Migration of the Ta interstitial in cubic BAs (path: the lowest for long-range travel, charge 0) was studied in PBEsol (remark: a rival form or path lies close; not checked against measurements), where its lowest principal value of the elastic dipole difference, saddle point minus orientation-averaged ground state (positive = expansive) equals -6.7 eV, its middle eigenvalue of ΔP = P_saddle − ⟨P_ground state⟩, with ⟨ ⟩ the average over orientations (positive for lattice expansion) equals -4.0 eV and its highest principal value of the activation elastic dipole tensor (saddle point minus orientation-averaged ground state, positive for expansion) equals 29.8 eV.
Within PBEsol, Ge migration by the interstitial mechanism in cubic Sc2O3 (space group Ia-3) (path: the lowest for long-range travel, charge 0) (remark: not checked against measurements) is found to have a lowest principal value of the elastic dipole difference, saddle point minus orientation-averaged ground state (positive = expansive) of -2.5 eV, a middle eigenvalue of ΔP = P_saddle − ⟨P_ground state⟩, with ⟨ ⟩ the average over orientations (positive for lattice expansion) of 6.4 eV and a highest principal value of the activation elastic dipole tensor (saddle point minus orientation-averaged ground state, positive for expansion) of 12.7 eV.
Within PBEsol, migration of the Ge interstitial in rhombohedral LaAlO3 (space group R-3c) (path: the lowest for long-range travel along one line, charge +4) (remark: rough, as the host's stress is far from linear; a rival form or path lies close; not checked against measurements) is found to have a lowest principal value of the elastic dipole difference, saddle point minus orientation-averaged ground state (positive = expansive) of -4.2 eV, a middle eigenvalue of ΔP = P_saddle − ⟨P_ground state⟩, with ⟨ ⟩ the average over orientations (positive for lattice expansion) of -0.5 eV and a highest principal value of the activation elastic dipole tensor (saddle point minus orientation-averaged ground state, positive for expansion) of 19.0 eV.
Migration of the Ni interstitial in cubic Y2O3 (space group Ia-3) (path: the lowest for long-range travel, charge +2) was studied in HSE06 (remark: the supercell may bias an open shell's anisotropy; not checked against measurements), where its lowest principal value of the elastic dipole difference, saddle point minus orientation-averaged ground state (positive = expansive) equals -3.7 eV, its middle eigenvalue of ΔP = P_saddle − ⟨P_ground state⟩, with ⟨ ⟩ the average over orientations (positive for lattice expansion) equals 6.0 eV and its highest principal value of the activation elastic dipole tensor (saddle point minus orientation-averaged ground state, positive for expansion) equals 8.1 eV.
Migration of the Al interstitial in tetragonal HfSiO4 (space group I4_1/amd) (path: the lowest for long-range travel, charge +1) was studied in PBEsol (remark: a rival form or path lies close; not checked against measurements), where its lowest principal value of the elastic dipole difference, saddle point minus orientation-averaged ground state (positive = expansive) equals -12.4 eV, its middle eigenvalue of ΔP = P_saddle − ⟨P_ground state⟩, with ⟨ ⟩ the average over orientations (positive for lattice expansion) equals -1.5 eV and its highest principal value of the activation elastic dipole tensor (saddle point minus orientation-averaged ground state, positive for expansion) equals 7.7 eV.
Within HSE06, S migration by the vacancy mechanism in HfO2 (space group Pca21) (path: the lowest for long-range travel along one line, on O's site, paired with a vacancy of O, charge 0) (remark: a rival form or path lies close; not checked against measurements) is found to have a lowest principal value of the elastic dipole difference, saddle point minus orientation-averaged ground state (positive = expansive) of 4.5 eV, a middle eigenvalue of ΔP = P_saddle − ⟨P_ground state⟩, with ⟨ ⟩ the average over orientations (positive for lattice expansion) of 19.4 eV and a highest principal value of the activation elastic dipole tensor (saddle point minus orientation-averaged ground state, positive for expansion) of 26.1 eV.
Within r2SCAN, migration of the Be interstitial in zinc blende InP (space group F-43m) (path: the lowest for long-range travel, charge +2) (remark: a rival form or path lies close; this method missed its lab check) is found to have a lowest principal value of the elastic dipole difference, saddle point minus orientation-averaged ground state (positive = expansive) of -3.7 eV, a middle eigenvalue of ΔP = P_saddle − ⟨P_ground state⟩, with ⟨ ⟩ the average over orientations (positive for lattice expansion) of -2.8 eV and a highest principal value of the activation elastic dipole tensor (saddle point minus orientation-averaged ground state, positive for expansion) of 4.4 eV.
Si migration by the interstitial mechanism in BN (space group F-43m) (path: the lowest for long-range travel, charge 0) was studied in r2SCAN (remark: not checked against measurements), where its lowest principal value of the elastic dipole difference, saddle point minus orientation-averaged ground state (positive = expansive) equals -35.1 eV, its middle eigenvalue of ΔP = P_saddle − ⟨P_ground state⟩, with ⟨ ⟩ the average over orientations (positive for lattice expansion) equals -4.6 eV and its highest principal value of the activation elastic dipole tensor (saddle point minus orientation-averaged ground state, positive for expansion) equals 60.0 eV.
Within HSE06, migration of the Au interstitial in rutile SnO2 (space group P4_2/mnm) (path: the lowest for long-range travel along one line, charge +1) (remark: not checked against measurements) is found to have a lowest principal value of the elastic dipole difference, saddle point minus orientation-averaged ground state (positive = expansive) of -4.2 eV, a middle eigenvalue of ΔP = P_saddle − ⟨P_ground state⟩, with ⟨ ⟩ the average over orientations (positive for lattice expansion) of -4.2 eV and a highest principal value of the activation elastic dipole tensor (saddle point minus orientation-averaged ground state, positive for expansion) of -1.2 eV.
Within PBEsol, migration of the Ga interstitial in theta-Al2O3 (path: the lowest for long-range travel along one line, charge +3) (remark: a rival form or path lies close; not checked against measurements) is found to have a lowest principal value of the elastic dipole difference, saddle point minus orientation-averaged ground state (positive = expansive) of -5.1 eV, a middle eigenvalue of ΔP = P_saddle − ⟨P_ground state⟩, with ⟨ ⟩ the average over orientations (positive for lattice expansion) of -1.7 eV and a highest principal value of the activation elastic dipole tensor (saddle point minus orientation-averaged ground state, positive for expansion) of 4.9 eV.
Within PBEsol, migration of the Au_{Ni}–V_{Ni} pair in fcc Ni (path: the lowest for long-range travel) (remark: the same calculation in RPBE missed its lab check) is found to have a lowest principal value of the elastic dipole difference, saddle point minus orientation-averaged ground state (positive = expansive) of -2.0 eV, a middle eigenvalue of ΔP = P_saddle − ⟨P_ground state⟩, with ⟨ ⟩ the average over orientations (positive for lattice expansion) of 0.5 eV and a highest principal value of the activation elastic dipole tensor (saddle point minus orientation-averaged ground state, positive for expansion) of 8.6 eV.
Migration of the Ta interstitial in 3C-SiC (space group F-43m) (path: the lowest for long-range travel, charge +4) was studied in PBEsol (remark: not checked against measurements), where its lowest principal value of the elastic dipole difference, saddle point minus orientation-averaged ground state (positive = expansive) equals -4.1 eV, its middle eigenvalue of ΔP = P_saddle − ⟨P_ground state⟩, with ⟨ ⟩ the average over orientations (positive for lattice expansion) equals 3.1 eV and its highest principal value of the activation elastic dipole tensor (saddle point minus orientation-averaged ground state, positive for expansion) equals 7.0 eV.
Migration of the Mg interstitial in zinc blende AlAs (path: the lowest for long-range travel, charge +2) was studied in HSE06 (remark: not checked against measurements), where its lowest principal value of the elastic dipole difference, saddle point minus orientation-averaged ground state (positive = expansive) equals -2.0 eV, its middle eigenvalue of ΔP = P_saddle − ⟨P_ground state⟩, with ⟨ ⟩ the average over orientations (positive for lattice expansion) equals 3.1 eV and its highest principal value of the activation elastic dipole tensor (saddle point minus orientation-averaged ground state, positive for expansion) equals 3.1 eV.
Migration of the Br interstitial in anatase (TiO2) (path: the lowest for long-range travel within one plane, charge -1) was studied in HSE06 (remark: not checked against measurements), where its lowest principal value of the elastic dipole difference, saddle point minus orientation-averaged ground state (positive = expansive) equals -12.6 eV, its middle eigenvalue of ΔP = P_saddle − ⟨P_ground state⟩, with ⟨ ⟩ the average over orientations (positive for lattice expansion) equals -5.4 eV and its highest principal value of the activation elastic dipole tensor (saddle point minus orientation-averaged ground state, positive for expansion) equals 4.4 eV.
Migration of the Mo interstitial in alpha-quartz GeO2 (space group P3_121) (path: the lowest for long-range travel along one line, charge +2) was studied in PBEsol (remark: a rival form or path lies close; the supercell may bias an open shell's anisotropy; not checked against measurements), where its lowest principal value of the elastic dipole difference, saddle point minus orientation-averaged ground state (positive = expansive) equals -6.8 eV, its middle eigenvalue of ΔP = P_saddle − ⟨P_ground state⟩, with ⟨ ⟩ the average over orientations (positive for lattice expansion) equals -0.7 eV and its highest principal value of the activation elastic dipole tensor (saddle point minus orientation-averaged ground state, positive for expansion) equals 4.1 eV.
Within HSE06, migration of the Pt interstitial in cubic magnesium oxide (MgO) (space group Fm-3m) (path: the lowest for long-range travel, charge 0) (remark: not checked against measurements) is found to have a lowest principal value of the elastic dipole difference, saddle point minus orientation-averaged ground state (positive = expansive) of -5.2 eV, a middle eigenvalue of ΔP = P_saddle − ⟨P_ground state⟩, with ⟨ ⟩ the average over orientations (positive for lattice expansion) of 0.3 eV and a highest principal value of the activation elastic dipole tensor (saddle point minus orientation-averaged ground state, positive for expansion) of 5.7 eV.